DFT results

optB88-vdW//rev-vdW-DF2 run on adsorbed Cl atom on Ti5Si3(0001) with mixed Si–Ti termination (remark: the same calculation in rev-vdW-DF2 missed its lab check; the program warned about an electronic state) finished: binding energy to the surface (negative if bound) = -5.05 eV, energy of formation from HCl(g) and H2(g) = -2.85 eV
r2SCAN+rVV10 run on O2 adsorbed on Si0.5Ge0.5(100)-(2×1), with one Cl on each dimer atom, coverage 0.82 per nm², intact (remark: not checked against measurements; one random arrangement of the alloy; at best metastable, as a reacted form is lower in r2SCAN+rVV10; a bond of the surface opens) finished: ΔE_ads (negative means binding) = -0.77 eV
rev-vdW-DF2//r2SCAN+rVV10 run on Si2H6 adsorbed on Ge(100)-(2×1), with one Cl on each dimer atom, coverage 0.78 per nm², intact (remark: not checked against measurements; at best metastable, as a reacted form is lower in r2SCAN+rVV10) finished: ΔE_ads (negative means binding) = -0.21 eV
ωB97M-V//r2SCAN+rVV10 run on AlMe2Cl adsorbed on chlorinated monoclinic HfO2(-111), with 2.3 terminal Cl and 6.9 bridging Cl per nm², undissociated, 0.76 molecules/nm² (remark: not checked against measurements; counts from the monomer, though the vapour can be largely dimers) finished: ΔE_ads (negative means binding) = -0.83 eV
RPBE-D3//r2SCAN+rVV10 run on adsorbed TiCl4 on a bare monoclinic ZrO2 (001) surface, undissociated, 0.93 molecules/nm² (remark: not checked against measurements; the surface is metastable, as it has a lower form; at best metastable, as a reacted form is lower in r2SCAN+rVV10) finished: ΔE_ads (negative means binding) = -2.06 eV
optB88-vdW//rev-vdW-DF2 run on RhCp(CO)2 adsorbed on Rh(111) precovered with 10.2 O per nm², surface cell area 1.57 nm² (remark: the same calculation in rev-vdW-DF2 missed its lab check on clean surfaces) finished: binding energy to the surface (negative if bound) = -2.33 eV
RPA+rSE@PBEsol//r2SCAN+rVV10 run on H2S adsorbed on α-quartz SiO2(10-10) with 7.6 vicinal silanols per nm², undissociated, 0.76 molecules/nm² (remark: the same calculation in CCSD(T)-corrected RPA+rSE missed its lab check) finished: ΔE_ads (negative means binding) = -0.35 eV
rev-vdW-DF2//r2SCAN+rVV10 run on OH on fluorinated β-phase Ga2O3(010) with terminal and bridging F densities of 2.9 and 8.7 nm⁻², undissociated, 0.73 molecules/nm² (remark: not checked against measurements; the surface is metastable, as it has a lower form) finished: ΔE_ads (negative means binding) = -1.35 eV
r2SCAN+rVV10 run on clean NiSi(010) with adsorbed SiF2, face indexed in Pnma with b the shortest axis, undissociated, 0.89 molecules/nm² (remark: not checked against measurements; the thin slab distorts; the surface is metastable, as it has a lower form; at best metastable, as a reacted form is lower in r2SCAN+rVV10) finished: ΔE_ads (negative means binding) = -2.78 eV
rev-vdW-DF2//r2SCAN+rVV10 run on AlMe2Cl adsorbed on 4H-SiC(0001), with one OH on each top Si atom, undissociated, 1.02 molecules/nm² (remark: not checked against measurements; an idealized termination; counts from the monomer, though the vapour can be largely dimers) finished: ΔE_ads (negative means binding) = -0.86 eV
CCSD(T)-corrected RPA+rSE//r2SCAN+rVV10 run on NH3 adsorbed on β-Si3N4(0001) with 6.0 OH and 6.0 NH per nm², coverage 0.67 per nm², intact (remark: not checked against measurements; the surface is metastable, as it has a lower form) finished: ΔE_ads (negative means binding) = -0.59 eV
rev-vdW-DF2//r2SCAN+rVV10 run on atomic N adsorbed on fluorinated anatase TiO2(101), with 5.2 terminal F and 5.2 bridging F per nm², coverage 0.86 per nm² (remark: not checked against measurements; a bond of the surface opens) finished: ΔE_ads (negative means binding) = -1.42 eV, Ead referenced to 0.5 N2 = 3.74 eV